crystal  case  method  remark  result
clean (110) facet of Mo  reaction MoCl5 → MoCl4* + Cl* at a full inhibitor layer of (dimethylamino)dimethyl(3,3,3-trifluoropropyl)silane (bound by SiMe2(C2H4CF3)(NMe2) → SiC7H15NF3* + ½ H2; 2.0 per nm²), less one molecule per cell,, lateral cell area: 1.54 nm²  optB88-vdW//r²SCAN+rVV10  not checked against measurements; other bonds change too  E(adsorbed products) − E(separated reactants) -7.06 eV
amorphous MoO$_{3}$ slab with a surface OH density of 4.1 per nm², modeling the native oxide on molybdenum  reaction O-H* + Ru(tmm)(CO)3 → O-Ru(CO)3(tmm·H)* (Ru(tmm)(CO)3 = tricarbonyl(trimethylenemethane)ruthenium) at a full inhibitor layer of ethanol (bound by EtOH + OH* → C2H5O* + H2O; 3.4 per nm²), less one molecule per cell,, lateral cell area: 1.46 nm²  HSE06-D3(BJ)//r²SCAN+rVV10  not checked against measurements; one patch of a glass that a learned potential made  E(adsorbed products) − E(separated reactants) -1.04 eV
clean (110) facet of W  reaction Al(iBu)3 → Al(iBu)2* + iBu* (Al(iBu)3 = triisobutylaluminium) at a full inhibitor layer of (dimethylamino)trimethylsilane (bound by SiMe3(NMe2) → SiC5H14N* + ½ H2; 2.0 per nm²), less one molecule per cell,, lateral cell area: 1.48 nm²  optB88-vdW//r²SCAN+rVV10  not checked against measurements  E(adsorbed products) − E(separated reactants) -1.87 eV
amorphous Si2N2O with 1.7 NH2, 3.4 OH and 3.4 NH per nm²  reaction N-H* + Mo(PhEt)2 → N-Mo(PhEt)(PhEt·H)* (Mo(PhEt)2 = bis(ethylbenzene)molybdenum), 1.18 nm² cell  HSE06-D3(BJ)//r²SCAN+rVV10  not checked against measurements; its edge-sharing tetrahedra may be unusually reactive; one patch of a glass that a learned potential made; the slab has a lower form  E(adsorbed products) − E(separated reactants) 0.87 eV
bare TiN(100) slab  reaction [CH3O3S]* + Ru(tmm)(CO)3 → [CH3O3S]Ru(tmm)(CO)2* + CO (Ru(tmm)(CO)3 = tricarbonyl(trimethylenemethane)ruthenium) at a full inhibitor layer of methanesulfonic acid (bound by MeSO3H → CH3SO3* + ½ H2; 5.6 per nm²), less one molecule per cell,, lateral cell area: 1.78 nm²  optB88-vdW//r²SCAN+rVV10  not checked against measurements; its electronic state is in doubt  E(adsorbed products) − E(separated reactants) 0.00 eV
hydroxylated m-HfO$_{2}$(-111) (2.3 terminal OH/nm², 2.3 bridging OH/nm²)  reaction O-[C3H9Si]* + HfCl4 → O-HfCl3* + [C3H9Si]Cl at a full inhibitor layer of (dimethylamino)trimethylsilane (bound by SiMe3(NMe2) + H* → SiC3H9* + C2H7N; 3.1 per nm²), lateral cell area: 1.31 nm²  HSE06-D3(BJ)//r²SCAN+rVV10  not checked against measurements  reaction energy from the separated reactants to the separated products -0.65 eV
amorphous SiO2 with 4.1 F per nm²  reaction F* + MoOCl4 → Cl* + MoOFCl3, 1.45 nm² cell  r²SCAN+rVV10  not checked against measurements; one patch of a glass that a learned potential made; the slab has a lower form  E(adsorbed products) − E(separated reactants) 0.06 eV; reaction energy from the separated reactants to the separated products 0.44 eV; E$_{des}$ of the gaseous product 0.37 eV
(0001) surface of wurtzite CoO bearing 5.7 bridging OH groups per square nanometre, representing cobalt native oxide  reaction Ru(tmm)(CO)3 → C7H5O3Ru* + H* (by C-H scission; Ru(tmm)(CO)3 = tricarbonyl(trimethylenemethane)ruthenium) at a full inhibitor layer of ethanol (bound by EtOH + OH* → C2H5O* + H2O; 5.7 per nm²), lateral cell area: 1.40 nm²  rev-vdW-DF2//r²SCAN+rVV10  not checked against measurements; the inhibitors move aside, over an unknown barrier; this method nearly closes the oxide's gap  E(adsorbed products) − E(separated reactants) 2.68 eV
amorphous Al$_{2}$O$_{3}$ with 7.2 OH per 100 Å² of surface  reaction GaCl3 → GaCl2* + Cl* at a full inhibitor layer of aniline (bound by aniline + OH* → C6H6N* + H2O; 4.5 per nm²), lateral cell area: 1.11 nm²  HSE06-D3(BJ)//r²SCAN+rVV10  not checked against measurements; in the adsorbed product the ligand only bridges to the surface; one patch of a glass that a learned potential made; the slab has a lower form  E(adsorbed products) − E(separated reactants) -0.09 eV
clean (111) facet of Cu  reaction [C6H6N]* + SiH(NMe2)3 → NMe2* + [C6H6N]SiH(NMe2)2 (SiH(NMe2)3 = tris(dimethylamino)silane) at a full inhibitor layer of aniline (bound by aniline → C6H6N* + ½ H2; 5.4 per nm²), lateral cell area: 1.48 nm²  rev-vdW-DF2//r²SCAN+rVV10  not checked against measurements; a surface atom is drawn up, over an unknown barrier  E(adsorbed products) − E(separated reactants) 0.91 eV; reaction energy from the separated reactants to the separated products 1.57 eV
disordered RuO$_{2}$ on Ru(0001) with an OH density of 3.8 nm⁻² (ruthenium native-oxide model)  reaction O-H* + Mo(NtBu)2(NMe2)2 → O-Mo(NtBu)(NHtBu)(NMe2)2* (Mo(NtBu)2(NMe2)2 = bis(tert-butylimido)bis(dimethylamido)molybdenum), lateral cell area: 1.57 nm²  r²SCAN+rVV10  not checked against measurements; one patch of a glass that a learned potential made  E(adsorbed products) − E(separated reactants) -2.77 eV
clean (0001) facet of Ru  reaction Co(iPr-amd)2 → Co(iPr-amd)* + iPr-amd* (Co(iPr-amd)2 = bis(N,N'-diisopropylacetamidinato)cobalt), lateral cell area: 1.57 nm²  RPBE//r²SCAN+rVV10  not checked against measurements  energy of the adsorbed products relative to the separated reactants, with surface annealing -0.21 eV